## AlN(0001) slab with a mixed top termination of 75% Al–NH2 and 25% Al–NH3, Cl atom (in ClF, which has no bond to the surface; bonded to F; accepting 2 H bonds from N) of reacted ClF3 (split into ClF2 (with no bond to the surface) and F (on H)), coverage 1.00 × 10¹⁴ cm⁻²
HSE06 ΔSCF on r2SCAN+rVV10 geometries results
remark: its lab check passed, but had no case like this; the slab has an unscreened polarization field; the slab's own field lowers the top's lines by roughly 0.55 eV against the substrate's; other products may be lower; less sure, as electrons probably drifted into a level that the hole pulls down
BE(Cl 2p3/2) relative to E_vac of the surface prior to adsorption (single-line experimental calibration): 204.59 eV

## pristine (-111) facet of m-ZrO2, Cl atom (bonded to 2 Zr of the surface) of reacted SOCl2 (split into ClOS (on O and Zr) and Cl (on Zr)), coverage 0.75 × 10¹⁴ cm⁻²
HSE06 ΔSCF on r2SCAN+rVV10 geometries results
remark: its lab check passed, but had no case like this; other products may be lower
BE(Cl 2p3/2) relative to E_vac of the surface prior to adsorption (single-line experimental calibration): 203.35 eV

## bare Ir(111), Cl atom (bonded to Ir of the surface; one of 4 alike) of intact adsorbed SnCl4, coverage 0.98 per nm²
r2SCAN ΔSCF on r2SCAN+rVV10 geometries results
remark: its lab check passed, but had no case like this; partly dissociated, with a bond stretched by over 18%; at best metastable, as a reacted form is lower
binding energy of the Cl 2p3/2 photoemission line (zero at the Fermi level, calibrated using one measured line): 197.47 eV

## hydroxylated monoclinic HfO2(-111), with 2.3 terminal OH and 2.3 bridging OH per nm², Cl atom (in Cl3HMoO; bonded to Mo) of the adsorbed product of the step O-MoCl4* + H2O → O-MoCl3(OH)* + HCl (earlier: MoCl5 binds at O-H and loses Cl as HCl), coverage 0.76 per nm²
PBEsol ΔSCF on r2SCAN+rVV10 geometries results
remark: its lab check passed, but had no case like this; the product may have lower forms
BE(Cl 2p3/2) relative to E_vac of the surface prior to adsorption (single-line experimental calibration): 203.69 eV

## α-cristobalite SiO2(101) surface with 4.9 single silanol groups per nm², Cl atom (in C6H18BiClSbSi2; bonded to Bi; accepting an H bond from O) of the adsorbed product of the step O-BiCl2* + Sb(SiMe3)3 → O-BiCl(Sb(SiMe3)2)* + SiMe3Cl (earlier: BiCl3 binds at O-H and loses Cl as HCl), coverage 0.61 × 10¹⁴ cm⁻²
r2SCAN ΔSCF on r2SCAN+rVV10 geometries results
remark: its lab check passed, but had no case like this; the product may have lower forms; less sure, as electrons probably drifted into a level that the hole pulls down
BE(Cl 2p3/2) relative to E_vac of the surface prior to adsorption (single-line experimental calibration): 203.98 eV

## adsorbate-free Ta (110) facet, Cl atom (bonded to 3 Ta of the surface) of reacted ClF3 (split into Cl (on Ta) and 3 × F (on Ta)), coverage 0.81 × 10¹⁴ cm⁻²
r2SCAN ΔSCF on r2SCAN+rVV10 geometries results
remark: its lab check passed, but had no case like this; other products may be lower
binding energy of the Cl 2p3/2 photoemission line (zero at the Fermi level, calibrated using one measured line): 199.67 eV

## clean p(2×2)-reconstructed Si0.5Ge0.5(100) surface with asymmetric dimers, Cl atom (bonded to Si of the surface) of reacted TiCl4 (split into Cl3Ti (on Ge and Si) and Cl (on Si)), coverage 0.82 × 10¹⁴ cm⁻²
PBEsol ΔSCF on r2SCAN+rVV10 geometries results
remark: its lab check passed, but had no case like this; one random arrangement of the alloy; other products may be lower
BE(Cl 2p3/2) relative to E_vac of the surface prior to adsorption (single-line experimental calibration): 203.59 eV

## half-monolayer (2×1) phase of O in triply coordinated sites on W(110), Cl atom (in ClMoO2; bonded to Mo) of the adsorbed product of the step MoO2Cl2 → MoO2Cl* + Cl*, coverage 0.88 × 10¹⁴ cm⁻²
r2SCAN ΔSCF on r2SCAN+rVV10 geometries results
remark: its lab check passed, but had no case like this; the product may have lower forms
binding energy of the Cl 2p3/2 photoemission line (zero at the Fermi level, calibrated using one measured line): 198.14 eV

## chlorinated α-Al2O3(0001) (5.1 terminal Cl/nm², 5.1 bridging OH/nm²), surface Cl atom (bonded to Al, and to Hf of the adsorbate; accepting an H bond from O; 0.2 Å below the adsorbate-free surface's top heavy atom) beside the adsorbed product of the step O-H* + Hf(NEtMe)4 → O-Hf(NEtMe)3* + HNEtMe, coverage 0.73 × 10¹⁴ cm⁻²
HSE06 ΔSCF on r2SCAN+rVV10 geometries results
remark: its lab check passed, but had no case like this; the product may have lower forms
BE(Cl 2p3/2) relative to E_vac of the surface prior to adsorption (single-line experimental calibration): 205.57 eV